Calculated properties

With GGA-PBEsol, we obtain for Mo in an interstitial position (Mo_i) in β-SiC (in the lowest form on its migration path) (remark: not checked against measurements) an algebraically smallest eigenvalue of P_ij, the elastic dipole tensor, in the +1 charge state with E_F at the valence-band edge (positive if the crystal expands) of 20.5 eV, a middle of the three eigenvalues of the elastic dipole P, charge state q = +1, Fermi level pinned at the VBM, P > 0 for expansion of 22.7 eV and a P_max(q = +1, E_F = E_VBM), largest eigenvalue of the elastic dipole tensor (positive = expansion) of 29.7 eV.
Calculations on an In-for-Hf substitution next to Cu in an interstitial position (In_Hf–Cu_i) in m-HfO2 (in its lowest form at each charge) with r²SCAN (remark: not checked against measurements) yield an algebraically smallest eigenvalue of P_ij, the elastic dipole tensor, in the +2 charge state with E_F at the valence-band edge (positive if the crystal expands) of 7.0 eV, a middle of the three eigenvalues of the elastic dipole P, charge state q = +2, Fermi level pinned at the VBM, P > 0 for expansion of 12.1 eV and a P_max(q = +2, E_F = E_VBM), largest eigenvalue of the elastic dipole tensor (positive = expansion) of 15.7 eV.
With DD-r2SCAN, we obtain for an In-for-Ga substitution next to H in an interstitial position (In_Ga–H_i) in GaN (in its lowest form at each charge) (remark: not checked against measurements) an algebraically smallest eigenvalue of P_ij, the elastic dipole tensor, in the +1 charge state with E_F at the valence-band edge (positive if the crystal expands) of 10.5 eV, a middle of the three eigenvalues of the elastic dipole P, charge state q = +1, Fermi level pinned at the VBM, P > 0 for expansion of 13.8 eV and a P_max(q = +1, E_F = E_VBM), largest eigenvalue of the elastic dipole tensor (positive = expansion) of 16.5 eV.
Calculations on Ti on Be's site next to a vacancy of Be in wurtzite BeO (P63mc) (in the lowest form on its migration path) with GGA-PBEsol (remark: a rival form or path lies close; not checked against measurements) yield an algebraically smallest eigenvalue of P_ij, the elastic dipole tensor, in the 0 charge state (positive if the crystal expands) of 3.2 eV, a median of the three elastic dipole tensor eigenvalues for the defect with charge 0 (positive when the crystal tends to expand) of 12.6 eV and a largest principal value of the elastic dipole tensor in charge state 0 (positive for lattice expansion) of 17.1 eV.
With DD-r2SCAN, we obtain for a substitutional As atom next to a substitutional Pt atom (As_Si–Pt_Si) in Si (in its lowest form at each charge) (remark: the spin is unsure) an algebraically smallest eigenvalue of P_ij, the elastic dipole tensor, in the -1 charge state with E_F at the valence-band edge (positive if the crystal expands) of -10.1 eV, a middle of the three eigenvalues of the elastic dipole P, charge state q = -1, Fermi level pinned at the VBM, P > 0 for expansion of 4.7 eV and a P_max(q = -1, E_F = E_VBM), largest eigenvalue of the elastic dipole tensor (positive = expansion) of 6.2 eV.
Calculations on a Sc-for-Ga substitution next to a vacancy on the Ga sublattice (Sc_Ga–V_Ga) in GaAs (in the lowest form on its migration path) with GGA-PBEsol (remark: a rival form or path lies close; the same calculation in r2SCAN missed its lab check) yield an algebraically smallest eigenvalue of P_ij, the elastic dipole tensor, in the -3 charge state with E_F at the valence-band edge (positive if the crystal expands) of -5.0 eV, a middle of the three eigenvalues of the elastic dipole P, charge state q = -3, Fermi level pinned at the VBM, P > 0 for expansion of -3.8 eV and a P_max(q = -3, E_F = E_VBM), largest eigenvalue of the elastic dipole tensor (positive = expansion) of -3.4 eV.
Calculations on a Ge-for-Al substitution next to a Mg-for-Al substitution (Ge_Al–Mg_Al) in α-Al2O3 (in its lowest form at each charge) with HSEsol (remark: not checked against measurements) yield an algebraically smallest eigenvalue of P_ij, the elastic dipole tensor, in the 0 charge state (positive if the crystal expands) of 7.3 eV, a median of the three elastic dipole tensor eigenvalues for the defect with charge 0 (positive when the crystal tends to expand) of 8.9 eV and a largest principal value of the elastic dipole tensor in charge state 0 (positive for lattice expansion) of 8.9 eV.
With DD-r2SCAN, we obtain for a Mg-for-Si substitution next to a Sn-for-Si substitution (Mg_Si–Sn_Si) in α-quartz SiO2 (in its lowest form at each charge) (remark: not checked against measurements) an algebraically smallest eigenvalue of P_ij, the elastic dipole tensor, in the -2 charge state with E_F at the valence-band edge (positive if the crystal expands) of 0.1 eV, a middle of the three eigenvalues of the elastic dipole P, charge state q = -2, Fermi level pinned at the VBM, P > 0 for expansion of 5.5 eV and a P_max(q = -2, E_F = E_VBM), largest eigenvalue of the elastic dipole tensor (positive = expansion) of 11.8 eV.